Simulation summary

[GGA-PBE] stishovite (SiO2) (space group P42/mnm), aluminum atom occupying a silicon lattice site, 1 out of 16: lattice constant a = 4.243 Å, lattice constant c = 2.704 Å, mean distance from the doped site to its 6 nearest neighbours = 1.872 Å, change in volume per atom = 0.854 %
[DFT-LDA] Sn2STe (space group R-3m), copper atom occupying a tin lattice site, 1 out of 14: calculated gap between filled and empty levels = 0.000 eV
[GGA-PBE] SnGe7 (space group P-43m), neutral Ge vacancy (next to 4 Ge), 32-atom cell: density of states within about 0.4 eV of the Fermi level = 0.236 states/eV per atom
[PBE+D3] zinc-blende SnC(110), 7.1 Å slab, dangling bonds saturated with H: electron affinity = 2.39 eV
[GGA-PBEsol] In5As4Sb (space group I-4m2): volume = 29.5 Å³/atom
[GGA-PBE] CuBa(10-10) (space group P63/mmc), 7.7 Å thick film: surface energy = 0.57 J/m2
[r²SCAN] CdCl2, antimony atom occupying a cadmium lattice site in a sheet, 14.3% Sb-doped: height between the outermost atoms = 2.897 Å, mean distance from the doped site to its 6 nearest neighbours = 2.847 Å, change in area per atom = 5.346 %
[PET-OMAD-S (machine-learned potential)] NbB2 (space group Cmmm): volume = 9.1 Å³/atom